Simulation summary

Crystal & Symmetry & Case & Method & Remark & Result & measured \\
\hline
sinoite (Si2N2O) & - & Cr(Si), in its lowest form at each charge & DFT-HSE06 & not checked against measurements & (-1/-2) charge transition level above the VBM 5.06 eV; pressure dependence of the (-1/-2) level above E_V, d(E_T − E_V)/dP 31 meV/GPa; pressure coefficient of E_C − ε(-1/-2) 26 meV/GPa & - \\
zinc-blende GaAs & - & Pt(i) & r²SCAN with HSE06 band edges & a lower state may be missing; spin-orbit coupling matters here, and is left out; less sure for a partly filled d or f shell & (+1/0) charge transition level above the VBM 0.20 eV; (+1/0) charge transition level below the CBM 1.16 eV & - \\
cubic diamond (C) & - & Sn(C) & DD-RSH-CAM & not converged with the cell's size & (+1/0) charge transition level above the VBM 0.39 eV; (+1/0) charge transition level below the CBM 5.17 eV & - \\
S monovacancy in 4% biaxially tensile-strained freestanding single-layer 2H-WS2 & - & - & rev-vdW-DF2 & such values missed their lab check & (0/-1) charge transition level above the VBM 1.27 eV; (0/-1) charge transition level below the CBM -0.26 eV; ε(0/-1) − E_vac -4.47 eV & - \\
monoclinic Ga2O3 & - & V(O)-H(i) associate, on the O site with 4 Ga neighbours at a mean 2.01 Å, net spin 0 μB at charge +3 and 1 μB at charge +2, in a metastable form at charge +2 & DFT-HSE06 & one charge is never the lowest (negative U); the pair isn't bound at some charges & (+3/+2) charge transition level above the VBM 3.59 eV; (+3/+2) charge transition level below the CBM 0.62 eV & - \\
A-La2O3 & - & Zn(La), net spin 0 μB at charge -1 and 1 μB at charge -2 & DD-r²SCAN & one charge is never the lowest (negative U); the host itself traps this carrier about as well & (-1/-2) charge transition level above the VBM 5.45 eV; (-1/-2) charge transition level below the CBM 0.58 eV & - \\
trigonal YOF & - & In(Y) & DD-RSH-CAM & the host's gap may be too wide & (0/-2) charge transition level above the VBM 6.22 eV; (0/-2) charge transition level below the CBM 2.30 eV & - \\
4H-SiC & P63mc & S on C's site, on the hexagonal site of C, net spin 1 μB at charge +1 and 0 μB at charge 0 & DFT-r2SCAN & this method missed its lab check & (+1/0) charge transition level above the VBM 2.36 eV; (+1/0) charge transition level below the CBM 0.25 eV & SiC (4H, P63mc): defect level below the conduction band 410 meV (for S, donor, deeper level, assigned to cubic site, Hall effect), defect level below the conduction band 410 meV (for S, donor, cubic site (assignment uncertain), Hall effect) \\
ferroelectric orthorhombic ZrO2 & - & C(O), on the 4a site with 3 Zr + 1 O neighbours at a mean 2.23 Å & r²SCAN with HSE06 band edges & the host's gap may be too narrow & (+4/+3) charge transition level above the VBM 2.28 eV; (+4/+3) charge transition level below the CBM 3.22 eV; (+1/-1) charge transition level above the VBM 2.96 eV; (+1/-1) charge transition level below the CBM 2.54 eV; (-1/-2) charge transition level above the VBM 3.26 eV; (-1/-2) charge transition level below the CBM 2.24 eV & - \\
zinc-blende Ge0.5Si0.5 & - & Co(Si) & r²SCAN with HSE06 band edges & less sure for a partly filled d or f shell; this method missed its lab check & (0/-1) charge transition level above the VBM 0.52 eV; (0/-1) charge transition level below the CBM 0.58 eV & - \\
F_ad on free-standing ML 2H-WSe2 & - & - & rev-vdW-DF2 & such values missed their lab check & (+1/0) charge transition level above the VBM -0.16 eV; (+1/0) charge transition level below the CBM 1.76 eV; ε(+1/0) − E_vac -5.48 eV; (0/-1) charge transition level above the VBM 0.43 eV; (0/-1) charge transition level below the CBM 1.17 eV; ε(0/-1) − E_vac -4.89 eV & - \\
zinc-blende AlAs & - & V(As)-H(i) associate, in its lowest form at each charge & DD-r²SCAN & not checked against measurements & (0/-1) charge transition level above the VBM 1.91 eV; pressure dependence of the (0/-1) level above E_V, d(E_T − E_V)/dP -4 meV/GPa; pressure coefficient of E_C − ε(0/-1) -15 meV/GPa & - \\
interstitially incorporated Cu in amorphous Hf2Si2O5N2 & - & mean over cells' lowest sites & DFT-r2SCAN & not checked against measurements; a learned potential made the glass & (+2/+1) charge transition level above the VBM 0.57 eV; (+1/-1) charge transition level above the VBM 2.39 eV & - \\
ordered InAs0.25P0.75 & P-43m & Ta(i), an ordered alloy & DD-RSH-CAM & a lower state may be missing; spin-orbit coupling matters here, and is left out; less sure for a partly filled d or f shell; this method missed its lab check & (+3/+2) charge transition level above the VBM 0.67 eV; (+3/+2) charge transition level below the CBM 0.51 eV; (+2/+1) charge transition level above the VBM 1.05 eV; (+2/+1) charge transition level below the CBM 0.12 eV & - \\
interstitially incorporated Ru in amorphous La2O3 & - & mean over cells' lowest sites & HSE06 on r²SCAN geometries & not checked against measurements; a learned potential made the glass; this method may prefer other sites & (+4/+3) charge transition level above the VBM 1.25 eV; (+3/+2) charge transition level above the VBM 2.41 eV; (+2/+1) charge transition level above the VBM 3.12 eV; (+1/0) charge transition level above the VBM 3.28 eV & - \\
monoclinic HfO2 & - & N(O)-Cu(i) associate, in its lowest form at each charge & DFT-r2SCAN & not checked against measurements & (+2/+1) charge transition level above the VBM 1.18 eV; pressure dependence of the (+2/+1) level above E_V, d(E_T − E_V)/dP 3 meV/GPa; pressure coefficient of E_C − ε(+2/+1) 3 meV/GPa & - \\